Simulation summary

r²SCAN predicts that Co3Al9Si (P63/mmc) has an elastic shear modulus of 86.4 GPa, a Young's modulus of elasticity of 215 GPa, a Poisson ratio of 0.24, a crystallographic density D_x of 4.25 g/cm3, a bulk modulus −V(∂P/∂V) of 140 GPa and a universal anisotropy index (5G_V/G_R + K_V/K_R − 6) of 0.11. r²SCAN predicts that orthorhombic In3Cu2NiZr2Sc (Amm2, no. 38) has an elastic shear modulus of 57.6 GPa, a Young's modulus of elasticity of 148 GPa, a Poisson ratio of 0.29, a crystallographic density D_x of 7.72 g/cm3, a bulk modulus −V(∂P/∂V) of 116 GPa and a universal anisotropy index (5G_V/G_R + K_V/K_R − 6) of 2.4. r²SCAN predicts that Zn2Fe2OTe3 (P-4m2) has an elastic shear modulus of 20.4 GPa, a Young's modulus of elasticity of 54.8 GPa, a Poisson ratio of 0.35, a crystallographic density D_x of 5.81 g/cm3, a bulk modulus −V(∂P/∂V) of 58.9 GPa and a universal anisotropy index (5G_V/G_R + K_V/K_R − 6) of 0.24. r²SCAN gives Sc8CO3N4 (R-3m) an elastic shear modulus of 152 GPa, a Young's modulus of elasticity of 363 GPa, a Poisson ratio of 0.20, a crystallographic density D_x of 4.34 g/cm3, a bulk modulus −V(∂P/∂V) of 199 GPa and a universal anisotropy index (5G_V/G_R + K_V/K_R − 6) of 0.00. r²SCAN predicts that orthorhombic ordered ScSb0.75As0.25 (Cmmm, no. 65) has an elastic shear modulus of 44.6 GPa, a Young's modulus of elasticity of 112 GPa, a Poisson ratio of 0.25, a crystallographic density D_x of 5.32 g/cm3, a bulk modulus −V(∂P/∂V) of 74.7 GPa and a universal anisotropy index (5G_V/G_R + K_V/K_R − 6) of 0.73. r²SCAN gives tetragonal Al2RhNi8Nb (P4/mmm, no. 123) an elastic shear modulus of 103 GPa, a Young's modulus of elasticity of 266 GPa, a Poisson ratio of 0.29, a crystallographic density D_x of 8.55 g/cm3, a bulk modulus −V(∂P/∂V) of 214 GPa and a universal anisotropy index (5G_V/G_R + K_V/K_R − 6) of 0.91. r²SCAN predicts that hexagonal Ga3IrTi2 (P63/mmc, no. 194) has an elastic shear modulus of 64.5 GPa, a Young's modulus of elasticity of 168 GPa, a Poisson ratio of 0.30, a crystallographic density D_x of 8.91 g/cm3, a bulk modulus −V(∂P/∂V) of 139 GPa and a universal anisotropy index (5G_V/G_R + K_V/K_R − 6) of 0.50. r²SCAN gives rhombohedral Mg2YLa4 (R-3m, no. 166) an elastic shear modulus of 14.6 GPa, a Young's modulus of elasticity of 38.1 GPa, a Poisson ratio of 0.31, a crystallographic density D_x of 4.91 g/cm3, a bulk modulus −V(∂P/∂V) of 32.8 GPa and a universal anisotropy index (5G_V/G_R + K_V/K_R − 6) of 2.4.